DFT results

compound  symmetry  case  theory  result  measured
Zr2Se3  R-3c, rhombohedral  -  r2SCAN meta-GGA  crystal density 5.73 g cm⁻³; energy above the lowest-energy combination of other phases 83 meV atom⁻¹; cohesive energy 5.30 eV/atom; DOS(EF) 0.38 per eV per atom  -
FeCo3Ga4  Im-3m, cubic  -  DFT (PBEsol)  crystal density 9.27 g cm⁻³; energy above the lowest-energy combination of other phases 1 meV atom⁻¹; DOS(EF) 0.36 per eV per atom  -
rock-salt ScAs  Fm-3m  no spin  r2SCAN meta-GGA  crystal density 4.85 g cm⁻³; cohesive energy 5.04 eV/atom; DOS(EF) 0.107 per eV per atom  ScAs (Fm-3m): cohesive energy 945 kJ/mol, or 4.9 eV per atom (heats of formation)
Sr4AsN4  C2, monoclinic  -  r2SCAN+rVV10  crystal density 4.43 g cm⁻³; energy above the lowest-energy combination of other phases 105 meV atom⁻¹; cohesive energy 4.16 eV/atom  -
Mn3FeNi6  Pm  -  r2SCAN meta-GGA  crystal density 8.16 g cm⁻³; energy above the lowest-energy combination of other phases 51 meV atom⁻¹; cohesive energy 4.40 eV/atom; DOS(EF) 0.39 per eV per atom  -
Ti3CN2  P-3m1  -  r2SCAN meta-GGA  crystal density 5.24 g cm⁻³; energy above the lowest-energy combination of other phases 11 meV atom⁻¹; cohesive energy 6.85 eV/atom; DOS(EF) 0.36 per eV per atom  -
Zn4In3AlP4Te4  R3m  -  r2SCAN meta-GGA  crystal density 5.00 g cm⁻³; energy above the lowest-energy combination of other phases 31 meV atom⁻¹; cohesive energy 2.94 eV/atom  -
Sn4O2IBrF2  Pmna, orthorhombic  -  r2SCAN meta-GGA  crystal density 5.85 g cm⁻³; cohesive energy 3.75 eV/atom  -
Zn(OH)2·H2O  Cc  -  r2SCAN meta-GGA  crystal density 2.73 g cm⁻³; energy above the lowest-energy combination of other phases 10 meV atom⁻¹; cohesive energy 3.60 eV/atom  -
SrNi4P12  Im-3, cubic  -  r2SCAN meta-GGA  crystal density 4.64 g cm⁻³; energy above the lowest-energy combination of other phases 86 meV atom⁻¹; cohesive energy 4.00 eV/atom; DOS(EF) 0.36 per eV per atom  -
WSb2O6  P-1, triclinic  -  r2SCAN meta-GGA  crystal density 6.77 g cm⁻³; energy above the lowest-energy combination of other phases -23 meV atom⁻¹; cohesive energy 5.18 eV/atom  WSb2O6 (tungstibite, P21212): density 6.9 g/cm³ (single crystal)
RaPtH3  C2/c, monoclinic  -  r2SCAN+rVV10  crystal density 8.91 g cm⁻³; energy above the lowest-energy combination of other phases 34 meV atom⁻¹; cohesive energy 3.55 eV/atom  -
MgVO3  Pnma, orthorhombic  -  r2SCAN+U  crystal density 4.30 g cm⁻³; energy above the lowest-energy combination of other phases 79 meV atom⁻¹  -
Ba3Ta2Si2N8  Pca21  -  r2SCAN meta-GGA  crystal density 6.04 g cm⁻³; energy above the lowest-energy combination of other phases -4 meV atom⁻¹; cohesive energy 5.99 eV/atom  -
Mg8TiSn7N16  P1  -  r2SCAN meta-GGA  crystal density 4.90 g cm⁻³; energy above the lowest-energy combination of other phases 16 meV atom⁻¹; cohesive energy 4.30 eV/atom  -
NdZrCrB6  Pbam, orthorhombic  -  r2SCAN meta-GGA  crystal density 6.24 g cm⁻³; energy above the lowest-energy combination of other phases 3 meV atom⁻¹; DOS(EF) 0.12 per eV per atom  -
KFe2Al3Te2  P2/c  -  r2SCAN meta-GGA  crystal density 4.57 g cm⁻³; energy above the lowest-energy combination of other phases 243 meV atom⁻¹; cohesive energy 3.55 eV/atom; DOS(EF) 0.18 per eV per atom  -
ordered ZnSe0.5S0.5  P-4m2, tetragonal  -  r2SCAN meta-GGA  crystal density 4.76 g cm⁻³; energy above the lowest-energy combination of other phases 10 meV atom⁻¹; cohesive energy 3.00 eV/atom  -
ZnAl2SiN4  Pmn21  -  r2SCAN meta-GGA  crystal density 4.08 g cm⁻³; energy above the lowest-energy combination of other phases -6 meV atom⁻¹; cohesive energy 5.36 eV/atom  -
CoAlSi  F-43m  -  r2SCAN meta-GGA  crystal density 4.67 g cm⁻³; cohesive energy 4.65 eV/atom; DOS(EF) 0.623 per eV per atom  -
MgMnPd  P4/nmm  -  r2SCAN meta-GGA  crystal density 6.32 g cm⁻³; energy above the lowest-energy combination of other phases 56 meV atom⁻¹; cohesive energy 3.44 eV/atom; DOS(EF) 0.42 per eV per atom  -
fergusonite thulium niobate  -  -  r2SCAN meta-GGA  crystal density 7.61 g cm⁻³  -
Sn2Ta2O7  Fd-3m, cubic  -  r2SCAN meta-GGA  crystal density 7.87 g cm⁻³; energy above the lowest-energy combination of other phases 137 meV atom⁻¹; cohesive energy 6.21 eV/atom  density 8.33 g/cm³ (sukulaite, synthetic)
Mn2Pd5Sn  Pbam  -  r2SCAN meta-GGA  crystal density 10.14 g cm⁻³; energy above the lowest-energy combination of other phases 3 meV atom⁻¹; cohesive energy 4.30 eV/atom; DOS(EF) 0.20 per eV per atom  -